r²SCAN+rVV10 run on Mn/NiSi(010) (single adatom, clean surface, Pnma setting with b shortest) (remark: this method missed its lab check on barriers; probably depends on the cell's size; the thin slab distorts; the surface is metastable, as it has a lower form) finished: activation energy for adatom hopping in the second easiest direction = 1.397 eV
DFT-PBEsol run on lone Pt ad-atom on Ag(110) (remark: the same calculation in r2SCAN+rVV10 missed its lab check on barriers; the adatom is metastable, as it's lower once it enters or rearranges the surface) finished: activation energy for adatom hopping in the second easiest direction = 2.019 eV, activation energy for adatom exchange with a surface atom = 0.306 eV